Calculated properties

Crystal	Symmetry	Case	Functional	Remark	Result
HfZrO4	Pc	Mg on Hf's site next to interstitial H, net spin 0 μB at charge +1 and 1 μB at charge 0	DD-r2SCAN	one charge is never the lowest (negative U)	transition level above valence band (+1/0) 1.80 eV; transition level below conduction band (+1/0) 4.53 eV
pristine tungsten (110) substrate	-	C atom (bonded to 3 H and C; 2.8 Å above the adsorbate-free surface's top heavy atom) of intact adsorbed ZnEt2, surface concentration Γ = 0.88 nm⁻²	RPBE ΔSCF on r2SCAN+rVV10 geometries	not checked against measurements; at best metastable, as a reacted form is lower	core-level C 1s binding-energy shift (relative to C bonded to 3 H and C in gaseous ZnEt2, after adding the adsorbate-free surface's work function) -1.24 eV
sinoite (Si$_2$N$_2$O)	-	diffusion of N-site C via N vacancies, path: the lowest for long-range travel along one line, charge 0	DFT-r2SCAN	a rival form or path lies close; not checked against measurements	lowest principal value of the saddle's elastic dipole less the ground state's orientation average (positive if it expands the crystal) -4.1 eV; middle principal value of the saddle's elastic dipole less the ground state's orientation average (positive if it expands the crystal) 8.9 eV; highest principal value of the saddle's elastic dipole less the ground state's orientation average (positive if it expands the crystal) 12.0 eV
bixbyite In$_2$O$_3$	Ia-3	interstitial H atom neighboring interstitial O, total magnetization (μB): 1 for q = 0, 0 for q = -1	DD-r2SCAN	one charge is never the lowest (negative U); such values missed their lab check	relaxation energy (charge 0, from the geometry of charge -1) 1.26 eV; Huang Rhys factor (charge 0, from the geometry of charge -1) 48; effective phonon energy (charge 0, along the 0/-1 configuration coordinate) 23 meV; relaxation energy (charge -1, from the geometry of charge 0) 1.44 eV; Huang Rhys factor (charge -1, from the geometry of charge 0) 49; effective phonon energy (charge -1, along the 0/-1 configuration coordinate) 26 meV
the gas-phase ligand exchange Ti(CH3)2Cp2 + Si2H6 → TiH(CH3)Cp2 + CH3SiH2SiH3	-	-	ωB97X-D3(BJ)	-	Ti-C distance (reacting bond in the first reactant) 2.14 Å; Ti-C Mayer bond order (reacting bond in the first reactant) 1.11; Hirshfeld charge on the Ti in the first reactant 0.34 e; Si-H distance (reacting bond in the second reactant) 1.49 Å; Si-H Mayer bond order (reacting bond in the second reactant) 0.95; Hirshfeld charge on the Si at the reaction site in the second reactant 0.2 e
gaseous Co(tBu-dad)	-	name: (1,4-di-tert-butyl-1,4-diazabutadiene)cobalt	binary-encounter-Bethe (BEB) theory on Hartree-Fock orbitals with an ωB97M-V threshold	not checked against measurements; its ionization threshold is unsure; Hartree-Fock's electronic state differs from DFT's, so it's rougher; a ground state's spin is unsure	electron-impact ionization rate coefficient (Maxwellian electrons, kT = 2 eV) 3.5e-15 m³/s; electron-impact ionization rate coefficient (Maxwellian electrons, kT = 3 eV) 1.4e-14 m³/s; electron-impact ionization rate coefficient (Maxwellian electrons, kT = 5 eV) 5.6e-14 m³/s
gas-phase ligand-exchange reaction Sb(N(CH$_3$)$_2$)3 + BH$_3$ → SbH(N(CH$_3$)$_2$)2 + BH$_2$N(CH$_3$)$_2$	-	-	transition-state theory with Eckart tunneling on ωB97M-V//ωB97X-D3(BJ)	not checked against measurements; in ωB97M-V at 300 °C it's limited by collisions, so only an upper bound; overstated, as the saddle lies below the reactants	log10 of the rate constant in cm³ molecule⁻¹ s⁻¹ (100 °C, high-pressure limit) -9.2; log10 of the rate constant in cm³ molecule⁻¹ s⁻¹ (200 °C, high-pressure limit) -9.2; log10 of the rate constant in cm³ molecule⁻¹ s⁻¹ (300 °C, high-pressure limit) -9.1; log10 of the rate constant in cm³ molecule⁻¹ s⁻¹ (400 °C, high-pressure limit) -9.1
beta-Si$_3$N$_4$	-	Si-site C neighboring Si-site C, ground-state configuration in each charge state	DFT-HSE06	the pair may not be bound; not checked against measurements	transition level above valence band (+1/0) 1.34 eV; pressure coefficient of the transition level's height above the valence band (+1/0) 34 meV/GPa; pressure coefficient of the transition level's depth below the conduction band (+1/0) -21 meV/GPa
bare rutile TiO$_2$(110)	-	ordered monolayer of the alcohol C10H5F17O (R-OH → RO* + H*, R = 1H,1H,2H,2H-perfluorodecyl, H* on a surface anion), packing density 2.09 molecules/nm², 2 per supercell	rev-vdW-DF2	not checked against measurements; sensitive to the slab's thickness	reaction energy per molecule (from the uncoated surface and the gas, negative if favourable) -1.92 eV; reaction energy per area (from the uncoated surface and the gas, negative if favourable) -4.0 eV/nm²
β-phase ZrF$_4$(100)	-	ligand transfer F* + SiHCl(CH3)2 → H* + SiFCl(CH3)2, which hands H to a top Zr atom (originally bonded to 6 F), surface area of 1.54 nm² per cell	transition-state theory on rev-vdW-DF2//r2SCAN+rVV10	r2SCAN+rVV10 missed its lab check on barriers; a lower path may exist; the products lie above the transition state	log10 of the rate of crossing the barrier in s⁻¹ (from the gas at 1 Torr, per free site, 150 °C) -5.9; log10 of the rate of crossing the barrier in s⁻¹ (from the gas at 1 Torr, per free site, 250 °C) -4.9; log10 of the rate of crossing the barrier in s⁻¹ (from the gas at 1 Torr, per free site, 350 °C) -4.1; log10 of the rate constant of crossing the barrier in s⁻¹ (from the adsorbed state, 150 °C) 1.2; log10 of the rate constant of crossing the barrier in s⁻¹ (from the adsorbed state, 250 °C) 3.2; log10 of the rate constant of crossing the barrier in s⁻¹ (from the adsorbed state, 350 °C) 4.5
the aqueous cleavage of the Ga-O bond of GaCl2(H2O)-OGa(OH)2(H2O) (a cluster model of Ga2O3) by H3PO4	-	3 further explicit waters, etchant at 1 mol/L, a path on which the metal first binds the new group	PBE0-D3(BJ)/SMD//B3LYP-D4	this method missed its lab check; a structure keeps a stray imaginary mode; includes the metal's uptake of water; the metal may hold too few waters; forms with a further bridge, which can be much lower, were left out	Gibbs energy of the intermediate relative to the separated reactants (with the bond whole and a new group other than water on the metal, 25 °C) -39.5 kJ/mol
diamond cubic Si	Fd-3m	Bi on Si's site, charge 0, spin 1/2, about Td symmetry, nucleus: Si with 4 Si at 2.35 to 2.36 Å, 5.78 Å from the atom with the most spin, mean of 12 alike	DFT-HSE06	the cell is far too small for this state; the isotropic part lacks core polarization	principal ²⁹Si hyperfine value (smallest in size) -19.4 MHz; principal ²⁹Si hyperfine value (middle in size) -19.6 MHz; principal ²⁹Si hyperfine value (largest in size) -19.9 MHz
Al1 As4 In3	P-43m	In-site Gd, ordered compound, μ$_i$ set to the pure elements	r2SCAN+rVV10 with HSE06 band edges	the guest's 4f shell is frozen; not checked against measurements	formation energy with Fermi level in mid gap -1.09 eV; most stable charge with Fermi level in mid gap 0.00 e
α-cristobalite SiO2(101) with 4.9 single silanols per nm²	-	band of the C-O stretch of O bonded to C and Hf (mixed with the rock of CH3 bonded to C; the lower in wavenumber of 2 such; 2 modes per cell) at the reacting site after the step O-H* + Hf(OiPr)4 → O-Hf(OiPr)3* + iPrOH, 1.6 nm² cell	DFT-PBEsol	not checked against measurements; another conformer than in r2SCAN+rVV10; the product may have lower forms	infrared intensity (per cell, field normal to the surface) 200 km/mol
rutile SnO$_2$	-	Sn-site W, charge +1, spin 1/2, about D2h symmetry, nucleus: Sn with 6 O at 2.06 to 2.11 Å, 3.73 Å from the atom with the most spin, mean of 4 alike	DFT-HSE06	sensitive to the k-mesh; the isotropic part lacks core polarization	principal ¹¹⁹Sn hyperfine value (smallest in size) -198 MHz; principal ¹¹⁹Sn hyperfine value (middle in size) -198 MHz; principal ¹¹⁹Sn hyperfine value (largest in size) -214 MHz
MoO$_2$F$_2$ adsorbed on Mo(110) with an O precoverage of 10.7 nm⁻²	-	in-plane cell area 1.12 nm²	r2SCAN+rVV10//rev-vdW-DF2	the same calculation in rev-vdW-DF2 missed its lab check on clean surfaces; the layer rearranges into a higher form than its reference, and a lower one may exist; the layer has a lower arrangement that the search missed	adsorption energy (negative if bound) -2.95 eV